{"compound": "bare Ge(100) in the p(2×2) buckled-dimer reconstruction", "system": "surface Ge atom (bonded to 3 Ge, and to S of the adsorbate; 0.7 Å below the adsorbate-free surface's top heavy atom) beside intact adsorbed MeSH, adsorbed at a surface density of 0.78 × 10¹⁴ per cm²", "method": "PBEsol ΔSCF on r2SCAN+rVV10 geometries", "remark": "its lab check passed, but had no case like this; a 3p hole stands in for the 3d one", "core-level Ge 3d5/2 binding energy (from the vacuum level of the adsorbate-free surface, calibrated to one measured line) [eV]": 34.10, "core-level Ge 3d5/2 binding-energy shift (relative to the substrate's own line) [eV]": 0.28}